When chalcopyrite CuGaS$_{2}$ is calculated with mTASK, the calculated excess of the least direct gap over the band gap in mTASK is 0.00 eV.